{"compound": "rhombohedral Sc-Ni-Be compound Sc₂Ni₃Be₁₄", "space_group": "R3̄m", "method": "r²SCAN", "volumetric mass density [g cm⁻³]": 3.46, "ΔE vs. competing phases [meV/atom]": 5, "energy of cohesion [eV atom⁻¹]": 4.25, "D(E_F) [per eV per atom]": 0.30}